DFT results

formula & space group & functional & result \\
\hline
orthorhombic CsBe4(BO3)3 & Pnma & r²SCAN & m_e*[100] 0.56 m_e; electron effective mass along the c axis 0.60 m_e; electron effective mass along b 0.68 m_e \\
tetragonal Pd5AgSb & P4/mmm & r²SCAN & imaginary part of the dielectric constant due to interband transitions at 3 eV 10; imaginary part of the dielectric constant due to interband transitions at 5 eV 4.5 \\
tetragonal CeSnOS2 & P4/nmm & r²SCAN & resistivity × MFP, worst axis 226 ×10⁻¹⁶ Ω m²; spin polarisation of the current -54 % \\
orthorhombic Sb2OSe2 & Cmc2_1 & r²SCAN & average Sb Bader charge 1.37 e; average O Bader charge -1.26 e; average Se Bader charge -0.75 e \\
Ti5Os4Be & P4/mmm & r²SCAN & main component V_zz of the EFG tensor at Be 0.10 ×10²¹ V/m²; Be quadrupolar asymmetry parameter η_Q 0.00; size of the Be NMR quadrupolar coupling C_Q 0.126 MHz; highest pure quadrupole resonance frequency of beryllium 0.063 MHz \\
monoclinic Ca2As3 & P2/c & r²SCAN & modulus of rigidity 29.1 GPa; Young's modulus 72.1 GPa; Poisson's ratio (μ) 0.24; mass per unit volume 4.21 g/cm^3; bulk modulus (K) 45.6 GPa; Ranganathan–Ostoja-Starzewski anisotropy index 0.30 \\
monoclinic RbCoScCl6 & C2 & HSE & calculated band-gap energy 4.5 eV \\
orthorhombic NbFeB & Pmma & r²SCAN & largest spin magnetic moment in an atom-centered sphere 1.83 μ_B; stabilization energy of the best altermagnetic state over the best competing magnetic state -8.5 meV per magnetic atom \\
orthorhombic BaCa2Au6 & Immm & r²SCAN & imaginary part of the dielectric constant due to interband transitions at 0.5 eV 37; imaginary part of the dielectric constant due to interband transitions at 0.75 eV 19; imaginary part of the dielectric constant due to interband transitions at 1 eV 16; imaginary part of the dielectric constant due to interband transitions at 1.25 eV 14; imaginary part of the dielectric constant due to interband transitions at 1.5 eV 15; imaginary part of the dielectric constant due to interband transitions at 2 eV 16 \\
monoclinic YFeCrO5 & P2_1/c & r2SCAN+U & atomic volume 11 Å³ per atom \\
monoclinic AcS2 & P2_1/c & r2SCAN+rVV10 & hole effective mass along c 0.37 m_e; hole effective mass along the b axis 0.55 m_e; m_h* (∥ a) 5.7 m_e \\
tetragonal ordered FeGe0.5Si0.5 & P4/mmm & r²SCAN & resistivity × MFP, worst axis 28.4 ×10⁻¹⁶ Ω m² \\